Simulation summary

HSE06 (partly with r2SCAN force constants) + T-matrix and Boltzmann transport run on 4H-SiC, Zn_C, 4H structure, defect on C_h with net charge +1 and 3 unpaired electrons, carrier scattering not included, mean over crystal directions (remark: the same calculation in r2SCAN missed its lab check on dopants that give free carriers; the defect's scattering is probably a little low; leaves out scattering by the defect's spin or reorientation; from a small supercell, whose images affect the defect strongly) finished: kL (300 K, defect conc. 1e17 cm⁻³) = 466 W m⁻¹ K⁻¹, κph (T = 300 K, n_def = 1 × 10¹⁸ cm⁻³) = 435 W m⁻¹ K⁻¹, phonon contribution to the thermal conductivity at 300 K with 1 × 10¹⁹ defects per cm³ = 340 W m⁻¹ K⁻¹, lattice thermal conductivity at 300 K for a defect concentration of 1 × 10²⁰ cm⁻³ = 174 W m⁻¹ K⁻¹